an orthorhombic Ge1 O4 Ti1(100) slab (Pmn2_1) (5.8 Å thick layer) was studied in HSEsol, where its valence band maximum below the vacuum level equals 9.17 eV.
Within r²SCAN, monoclinic hafnium zirconium titanium nitride (HfZr2Ti3N6) (C2/m) is found to have a V/N of 10.8 Å³/atom.
Within LDA, a sheet of Sb2STe2 (R3m) (2 layers) is found to have a computed bandgap energy of 0.32 eV.
Ge substituting for B (site 4 of 6) in monoclinic B3 N2 P1 (Cm) (sublattice concentration 1/18) was studied in PBE, where its a-axis length equals 10.65 Å, its lattice constant b equals 2.798 Å, its c-axis lattice parameter equals 6.807 Å, its average distance from the dopant site to its nearest neighbor equals 1.839 Å and its change in average atomic volume equals 4.298 %.
Within PBE+rVV10L, rhombohedral C1 Ge1 Si2 (R3m) is found to have a density of electronic states g(E) within roughly 0.2 eV on either side of the Fermi level of 0.240 states/eV per atom and a mean magnitude of the group velocity on the Fermi surface of 8.236 10⁵ m/s.
Within SevenNet-l3i5 (machine-learned potential), P substituting for O (4-fold site) in hexagonal indium aluminum oxide (InAlO3) (P6_3/mmc) (sublattice concentration 1/18) is found to have a ΔE_sub of 5.52 eV.
Within PBE, a neutral C interstitial in R8 Si (R-3) (32-atom cell) is found to have a largest host-atom relaxation distance of 0.428 Å.
a rhombohedral Ga1 In1 N1 Sb1(11-20) slab (R3m) (9.7 Å thick layer) was studied in PW91, where its computed bandgap energy equals 0.00 eV.
Within PBEsol, the (100) facet of orthorhombic InI (indium(I) iodide) (Cmcm) (9.5 Å thick layer) is found to have an electron affinity of 3.66 eV.
PbHfSi3O9 (P-6c2) was studied in LDA, where its directionally averaged hole effective mass (harmonic mean) equals 1.136 m_0.
a rock-salt magnesium sulphide(001) slab (Fm-3m) (15.7 Å thick layer) was studied in PBE, where its valence band maximum below the vacuum level equals 5.50 eV.
orthorhombic Al2 B1 In1 P1 Sb3 (Amm2) was studied in LDA (remark: doubtful: it includes the strain energy of another functional's geometry), where its mixing enthalpy with respect to Pmm2 InBAl2Sb4 and Pmm2 InBAl2P4 equals 39.70 meV/atom.
Within PBEsol, the (100) facet of orthorhombic platinum nickel silicide (PtNiSi2) (Pmn2_1) (3.5 Å thick layer) is found to have a density of electronic states g(E) within roughly 0.2 eV on either side of the Fermi level of 0.679 states/eV per atom.
Bi substituting for Zn (site 3 of 3) in monoclinic magnesium zinc telluride (Mg2Zn3Te5) (Cm) (sublattice concentration 1/9) was studied in LDA (remark: doubtful), where its net spin magnetization integrated over the cell equals 0.112 μB and its maximum site-projected spin moment equals 0.070 μB.
Ge substituting for Al in trigonal indium aluminum phosphide (In2AlP3) (P-3m1) (sublattice concentration 1/4) was studied in PBEsol, where its density of electronic states g(E) within roughly 0.4 eV on either side of the Fermi level equals 0.402 states/eV per atom.
Within r²SCAN, monoclinic zirconium titanium molybdenum nitride (Zr3Ti11MoN15) (Cm) is found to have a density of electronic states g(E) within roughly 0.4 eV on either side of the Fermi level of 0.391 states/eV per atom.
Within PBEsol, Zn substituting for Ga in trigonal GaP (gallium(III) phosphide) (P3m1) (sublattice concentration 1/18) (remark: doubtful) is found to have a ΔE_sub of 0.81 eV.
Within PBE, orthorhombic intermetallic LiZrNbCu (Pmm2) is found to have a lowest zone-centre optic mode frequency (negative when imaginary) of 54.30 cm⁻¹.
Within MACE-MPA-0 (machine-learned potential), monoclinic C2 Hf2 N1 Zr1 (C2) is found to have a V/N of 12.4 Å³/atom.
monoclinic As1 Br1 Zn2 (P2) was studied in SevenNet-l3i5 (machine-learned potential), where its V/N equals 24.9 Å³/atom.
Within r²SCAN, orthorhombic intermetallic Mg5Al2Zn (Amm2) is found to have a V/N of 19.4 Å³/atom.
In substituting for Ag (next to 9 Ag and 3 Al) in Ag4Al (R-3m) (6.25% In) was studied in PBEsol, where its density of electronic states g(E) within roughly 0.4 eV on either side of the Fermi level equals 0.293 states/eV per atom.
In substituting for Pt (next to 2 S and 4 Se) in monoclinic Pt2 S1 Se3 (Pm) (25% In doping) was studied in PBE+D3(BJ), where its density of electronic states g(E) within roughly 0.4 eV on either side of the Fermi level equals 0.261 states/eV per atom.
A neutral Mg-on-Zn antisite (site 1 of 2) in MgZnO2 (P-3m1) (48-atom cell, from the pure elements) was studied in PBEsol, where its defect formation enthalpy ΔHf equals -2.93 eV.